DFT results

Task: estimate the r²SCAN result for a Ga atom (bonded to 4 O; 2.93 Å from the defect) at interstitial H (charge +1; as a hydroxyl; nearest metals Ga at 2.4 Å, Zn at 2.5 Å, Zn at 2.7 Å, Zn at 2.8 Å and Ga at 2.9 Å) in amorphous InGaZnO$_4$ (remark: not checked against measurements; a learned potential made the glass; includes a lasting rearrangement of the glass; without the cell's charged background, about 0.2 eV higher per unit of positive charge; with the core hole its sign may differ).
Answer: initial-state Ga 1s binding energy relative to the average for gallium in the defect-free film -0.33 eV and defect-induced initial-state shift in the Ga 1s binding energy of the same atom -0.07 eV